Simulation summary

[optB88-vdW//r2SCAN+rVV10] Cu2O(100) with bridging OH at an areal density of 5.6/nm², standing in for copper's native oxide, (1,3-cyclohexadiene)(p-cymene)ruthenium adsorbed, 1.43 nm² cell (remark: not checked against measurements; crowded by its periodic images): molecular ΔE_ads (negative for binding) = -1.34 eV
[r2SCAN-D4//PBE0-D3(BJ)] gas-phase reaction GaMe3(NMe3) → GaMe3 + NMe3 (remark: this method missed its lab check): bond dissociation enthalpy at 298 K = 85.5 kJ mol⁻¹